formula & symmetry & system & method & remark & result \\
\hline
Sc2PdRh & P4/mmm & - & HSE & - & computed bandgap 0.00 eV \\
ordered In0.75Ga0.25Bi & #115 & - & r2SCAN+SOC & - & cell volume per atom 37.4 Å³ per atom \\
HfIr2 & #65 & - & HSE & - & cell volume per atom 15.9 Å³ per atom \\
LuInF4 & #15 & - & mBEEF & - & computed smallest direct gap 3.119 eV \\
ScCo3B2 & #191 & - & vdW-DF-cx & - & computed bandgap 0.00 eV \\
CdMgZn2Te4 & #82 & - & DFT-LDA & - & reciprocal of the direction-averaged inverse hole effective mass 0.212 m_e \\
Ga5N4Sb & Imm2 & on the lattice of Ga5N4As & DFT-LDA & - & average DOS within approximately ±0.2 eV of the Fermi level 0.130 states/eV per atom \\
MgMoAu2 & P4/mmm & - & PBEsol+DMFT & - & computed bandgap 0.00 eV \\
Pb2MgS2Se & #164 & - & r²SCAN & without LO-TO splitting & ω_max(Γ) 254 cm-1 \\
CsRb3Cu2O4 & Amm2 & - & r²SCAN & - & magnetization M 0.20 Bohr magnetons per atom \\
Ti3MoCo2 & #42 & - & HSE & doubtful: it includes the strain energy of another functional's geometry & formation energy per atom 0.03 eV/atom \\
Sc3N2 & #12 & - & HSE & - & cell volume per atom 14.0 Å³ per atom \\
AlPS3Se & #1 & - & GGA-PBEsol & - & cell volume per atom 22.9 Å³ per atom \\
MgHgO2 & R-3m & - & r²SCAN & - & formation energy per atom -1.69 eV/atom \\
HfTa2Pt2S10 & #12 & - & DFT-LDA & - & average DOS within approximately ±0.4 eV of the Fermi level 0.301 states/eV per atom \\
Sr2NbO4 & #139 & ε_[110] = +1%, uniaxial & GGA-PBEsol & - & cell volume per atom 14.4 Å³ per atom \\
LaCr2Si2C & #123 & ε_[001] = -1%, uniaxial & SevenNet-0 (machine-learned potential) & - & lowest optical-branch frequency at the BZ center (negative for an imaginary mode) 98.78 cm-1 \\
LiAlS2 & #164 & - & LDA (VWN) & - & computed smallest direct gap 3.249 eV \\
Na2LiRhH6 & P-3m1 & -0.8% biaxial strain in the (0001) plane & HSE & without LO-TO splitting & ω_max(Γ) 1937 cm-1 \\
In2Ga2SbN5 & #160 & - & GFN1-xTB (tight binding) & - & lowest optical-branch frequency at the BZ center (negative for an imaginary mode) -69.40 cm-1 \\
Ge8SSe6Te & #65 & - & HISS+SOC & - & computed bandgap 0.28 eV \\
LaTi2Zn4 & #139 & - & GGA-PBEsol & - & cell volume per atom 17.2 Å³ per atom \\
Sb3Se2 & #166 & in the unit cell of Sb3Te2 & WC & doubtful: it relaxed to a cell whose proportions differ from the given one's by over 8% & computed bandgap 0.00 eV \\
NaLiSn2Br6 & #146 & - & HSE & - & lowest optical-branch frequency at the BZ center (negative for an imaginary mode) 35.34 cm-1 \\